Calculated properties

HSE12s predicts that a neutral P vacancy in MnMoP2 [P63/mmc] (32-atom cell) has a DOS within ~0.4 eV of EF of 0.401 states/eV per atom, a spin polarization near the Fermi level of -52.55 %, a total spin magnetic moment of the cell of 25.46 μB and a max. atomic spin moment ms of 3.537 μB.

DFT-HSE06 predicts that Sc_In in Bi2Te3-type indium(III) telluride [No. 166] (1 in 14) has a DOS within ~0.4 eV of EF of 0.215 states/eV per atom.

DFT-HSE06 predicts that PdSn6Bi2 [No. 157] has a DOS within ~0.4 eV of EF of 0.384 states/eV per atom.

DFT-HSE06 gives β-Cr2N [P-31m] a DOS within ~0.4 eV of EF of 0.621 states/eV per atom.

SCAN+rVV10 gives Tl_In in Mg2La3In [No. 12] (1 in 4) a DOS within ~0.4 eV of EF of 0.920 states/eV per atom.

DFT-PBEsol predicts that Ag_Ir (site 2 of 2) in V3MnIr4 [No. 65] (1 in 16) (remark: doubtful) has a DOS within ~0.4 eV of EF of 0.918 states/eV per atom, a spin polarization near the Fermi level of 0.48 %, a total spin magnetic moment of the cell of 2.035 μB and a max. atomic spin moment ms of 1.949 μB.

DFT (LDA) gives Ti5Ge3 [No. 193] a DOS within ~0.4 eV of EF of 0.771 states/eV per atom.

DFT-r2SCAN predicts that Au substituting for Ru in CaRu2Zn2B [P4/mmm] (1 in 8) has a DOS within ~0.4 eV of EF of 0.469 states/eV per atom.

DFT-HSE06 gives V_Pt^0 (site 2 of 3) in Sr2CaPt7Si2 [No. 12] (36-atom cell) a DOS within ~0.4 eV of EF of 0.296 states/eV per atom.

DFT-HSE06 predicts that Co_Pt in PtIn2 [No. 225] (1 in 8) has a DOS within ~0.4 eV of EF of 0.370 states/eV per atom.

BLYP gives Co substituting for Ti (site 2 of 3) in Ti2S3 [R-3] (1 in 12) a DOS within ~0.4 eV of EF of 0.640 states/eV per atom, a spin polarization near the Fermi level of -3.41 % and a max. atomic spin moment ms of 1.595 μB.

HISS predicts that C_N (next to 3 Mo and 3 Ru) in Mo2CrRuN4 [No. 164] (1 in 16) has a DOS within ~0.4 eV of EF of 0.162 states/eV per atom, a spin polarization near the Fermi level of 9.26 %, a total spin magnetic moment of the cell of 16.55 μB and a max. atomic spin moment ms of 3.125 μB.

DFT-r2SCAN predicts that Ta2Au [No. 129] has a DOS within ~0.4 eV of EF of 0.646 states/eV per atom.

r2SCAN+D3(BJ) predicts that C_O in Ti6O [No. 163] (1 in 6) has a DOS within ~0.4 eV of EF of 0.709 states/eV per atom.

rMS-RPBEl predicts that ordered Ba0.5Ca0.5Au5 [No. 47] has a DOS within ~0.4 eV of EF of 0.354 states/eV per atom.

r2SCAN+SOC gives a neutral Cu interstitial in Ge5Si9C2 [Pmm2] (32-atom cell) a DOS within ~0.4 eV of EF of 0.112 states/eV per atom.